Compound & Space group & Functional & Minimum Si–Si interatomic distance [Å] & Nearest-neighbour In–Si distance [Å] \\
\hline
cubic InSi$_{23}$ & Pm$\bar{3}$n & r2SCAN & 2.35 & 3.25 \\